HSE predicts that TaNb2Mo8 (C2/m) (+1% biaxial strain in the (001) plane) has a volume of 16.1 Å^3/atom.
MACE-MPA-0 (machine-learned potential) predicts that tetragonal Ca₂Au₄GaGe₃ (P4̄m2) has a lowest zone-centre optic mode frequency (negative when imaginary) of 29.62 cm⁻¹.
PET-OMat-S (machine-learned potential) predicts that Rb2TeCl4I2 (I4/m) has a volume of 39.6 Å^3/atom.
r²SCAN gives orthorhombic Cs₂HfO₃ (Cmce) an E_form of -2.62 eV per atom.
PBEsol+SOC predicts that hexagonal NbMo₂Se₄Te₂ (P6̄m2) has a calculated energy band gap of 0.00 eV.
r²SCAN gives Co3FePdNi3 (P4mm) a net spin moment of 1.37 μB/atom.
SevenNet-l3i5 (machine-learned potential) predicts that rhombohedral Ga₂Al₅Sb₇ (R3m) (-1% equibiaxial strain in (0001)) has a ΔE vs. the undeformed cell of 1.341 meV/atom and an average in-plane stress (tensile positive) of -0.717 GPa.
r2SCAN+rVV10+SOC gives tetragonal BaAgCuBi₂ (P4/nmm) (in the unit cell of BaAgCuSb₂) a N(E) within ~0.2 eV of EF of 0.300 states/eV per atom.
r²SCAN predicts that tetragonal VAs₂ (I4/mmm) has a density ρ of 7.297 g/cm^3, a mean nearest-neighbour (NN) spacing of 2.640 Å, a lattice parameter along the a axis of 3.299 Å, a cell parameter along the c axis of 8.398 Å and an average of the 10 shortest interatomic distances from the As site of 2.748 Å.
r²SCAN gives monoclinic BaBiO3 (C2/m) (+3% biaxial strain in the (001) plane) a maximum first-shell bond length around barium of 2.881 Å and a relative change in the (001) interplanar spacing of -2.605 %.
r²SCAN gives CaZnBiSb (I4/mmm) a volume of 26.9 Å^3/atom.
rev-vdW-DF2 gives trigonal Nb₂SnSSe₅ (P3m1) a N(E) within ~0.2 eV of EF of 0.549 states/eV per atom.
HSE gives orthorhombic ordered NbSn₁.₅Ge₀.₅ (Fdd2) a calculated energy band gap of 0.00 eV.
GGA-PBEsol gives orthorhombic FeCoNi₁₄ (Amm2) a N(E) within ~0.4 eV of EF of 1.378 states/eV per atom, a near-EF spin polarization of -61.19 % and a largest atomic spin magnetic moment of 2.680 Bohr magnetons.
MS-B86bl predicts that Sc2CuGaO5 (P3m1) (remark: doubtful: it includes the strain energy of another functional's geometry) has an E_form of -2.14 eV per atom.
GGA-PBEsol predicts that InAl5As4Bi2 (P3m1) has a N(E) within ~0.4 eV of EF of 0.183 states/eV per atom, a Hill shear modulus of 20.93 GPa, a polycrystalline Young's modulus (Hill) of 55.83 GPa, a stiffness matrix element C11 of 83.94 GPa, a stiffness matrix element C12 of 39.28 GPa and a stiffness matrix element C13 of 39.61 GPa.